Hg2SnGeAsP3 (#1) by BEEF-vdW -> enthalpy of mixing ΔH_mix from the I-4 end members Hg2SnGeAs4 and Hg2SnGeP4 3.887 meV per atom